With PBE, we obtain for substitutional P on the S site (next to 1 Mo and 2 Ta) in a sheet of Mo1 S4 Ta1 (with 12.5% phosphorus) a height between the outermost atoms of 3.203 Å, a mean distance from the doped site to its 3 nearest neighbours of 2.451 Å and a change in area per atom of 0.192 %. Calculations on a neutral vacancy on the P sublattice (site 1 of 3) in a sheet of SiP (silicon monophosphide) (periodic cell with 36 atoms) with PBEsol yield a height between the outermost atoms of 4.821 Å, a mean outward shift of the defect site's first shell of neighbours of -0.164 Å and a largest shift of a host atom of 0.421 Å. Calculations on a neutral Se vacancy in a sheet of NbSe2 (36-atom cell) with PBEsol yield a height between the outermost atoms of 3.415 Å, a mean outward shift of the defect site's first shell of neighbours of 0.261 Å and a largest shift of a host atom of 0.571 Å. Calculations on substitutional F on the O site in a sheet of SnO (tin(II) oxide) (with 25% fluorine) with PBEsol yield a height between the outermost atoms of 2.559 Å, a mean distance from the doped site to its 4 nearest neighbours of 2.368 Å and a change in area per atom of -1.377 %. With r2SCAN, we obtain for P on a lattice site in a sheet of C (carbon) (with 3.12% phosphorus) a height between the outermost atoms of 1.266 Å, a mean distance from the doped site to its 3 nearest neighbours of 1.751 Å and a change in area per atom of 1.092 %. Calculations on substitutional Se on the Cl site in a sheet of AlCl₃ (aluminium trichloride) (biaxial strain ε_∥ = +1%, Se doping level 4.17%) with PBEsol yield a height between the outermost atoms of 2.872 Å, a mean distance from the doped site to its 2 nearest neighbours of 2.483 Å and a change in area per atom of 0.000 %. Calculations on substitutional In on the Mo site in a sheet of Mo1 S4 W1 (biaxial strain ε_∥ = +1%, In doping level 16.7%) with PBEsol yield a height between the outermost atoms of 3.196 Å, a mean distance from the doped site to its 6 nearest neighbours of 2.576 Å and a change in area per atom of 0.000 %. Calculations on a neutral W antisite on the Se site in a sheet of WSe₂ (tungsten(IV) selenide) (periodic cell with 36 atoms) with PBE yield a height between the outermost atoms of 3.474 Å, a mean outward shift of the defect site's first shell of neighbours of 0.020 Å and a largest shift of a host atom of 0.092 Å. With r2SCAN, we obtain for a neutral vacancy on the Cl sublattice in a sheet of Cl2 Cu2 P2 W1 (periodic cell with 28 atoms) a height between the outermost atoms of 3.205 Å, a mean outward shift of the defect site's first shell of neighbours of -0.138 Å and a largest shift of a host atom of 0.734 Å. With PBEsol, we obtain for a (10-10) film of SnCu (about 7 Å thick, with Au for the outermost Sn) (remark: doubtful) a height between the outermost atoms of 4.877 Å. With PBE, we obtain for a (101)-oriented film of TiH₂ (titanium(II) hydride) (roughly 8 Å in thickness, outermost H sites occupied by Cl) a height between the outermost atoms of 8.559 Å and a distance from a replaced site to the nearest atom of the rest of the film of 2.424 Å. With PBEsol, we obtain for a neutral Se vacancy in a sheet of HfSe2 (36-atom cell) a height between the outermost atoms of 3.368 Å, a mean outward shift of the defect site's first shell of neighbours of 0.389 Å and a largest shift of a host atom of 0.390 Å. Calculations on a two-dimensional structure of brucite MgH₂O₂ (2-layer slab) with r2SCAN+D3(BJ) yield a height between the outermost atoms of 8.591 Å and a mean spacing of the layers of 4.603 Å. With PBEsol, we obtain for a neutral P vacancy (next to 4 Ti and 2 Zr) in a sheet of ZrTi3Te4P2 (20-atom cell) a height between the outermost atoms of 6.397 Å, a mean outward shift of the defect site's first shell of neighbours of 0.036 Å and a largest shift of a host atom of 0.114 Å. With PBE, we obtain for a neutral Te vacancy (next to 2 Ti and 1 Zr) in a sheet of ZrTiSe2Te2 (36-atom cell) a height between the outermost atoms of 3.464 Å, a mean outward shift of the defect site's first shell of neighbours of 0.363 Å and a largest shift of a host atom of 0.387 Å. Calculations on a neutral vacancy on the Sb sublattice (next to 5 S and 1 Te) in a sheet of S3 Sb4 Te3 (periodic cell with 20 atoms) with PBEsol yield a height between the outermost atoms of 7.330 Å, a mean outward shift of the defect site's first shell of neighbours of 0.208 Å and a largest shift of a host atom of 0.597 Å.